Calculated properties

PBEsol on HSE06 geometries run on monoclinic HfO2 (P21/c), Nb on Hf's site next to Si on Hf's site, charge -1, spin 1, about C1 symmetry, nucleus: Hf with 7 O at 2.04 to 2.27 Å, 3.3 Å from the atom with the most spin finished: net spin on the atom (in its Voronoi cell) = 0.007 electrons